Simulation summary

1. BiAs₂S₄ (P1): r2SCAN+rVV10 bulk modulus B_0 24 GPa
2. K₆CdBr₈ (Fm3̄m): r2SCAN+rVV10 bulk modulus B_0 16 GPa
3. cubic Sc₃In: r²SCAN bulk modulus B_0 66 GPa
4. Mg₂Ag₃ (I4/mmm): r2SCAN+rVV10 bulk modulus B_0 80 GPa
5. MnNi₇ (Fm3̄m): r²SCAN bulk modulus B_0 204 GPa
6. Sc2Cd3Si (Pmc21): r²SCAN bulk modulus B_0 75 GPa
7. Ca2Zn3Ga (Cm): r²SCAN bulk modulus B_0 52 GPa
8. Cd2Si2AsP3 (C2): r²SCAN bulk modulus B_0 79 GPa
9. ZrIn (P4/mmm): r²SCAN bulk modulus B_0 101 GPa
10. BiInO₄ (Cmmm): r2SCAN+rVV10 bulk modulus B_0 162 GPa
11. BaMg₂F₆ (Pnma): r²SCAN bulk modulus B_0 67 GPa
12. Sc10In3Te3 (P-62m): GGA-PBEsol bulk modulus B_0 75 GPa